DFT results

Calculations on Naᵢ migration in Ta₂AlC [P6₃/mmc] with r2SCAN yield a magnetic moment of Na (in the lowest state) of 0 μB, a relaxation volume (in the lowest state) of 15.6 Å³, a shortest Na-Al distance (in the lowest state) of 2.29 Å and a shortest Na-Ta distance (in the lowest state) of 2.62 Å.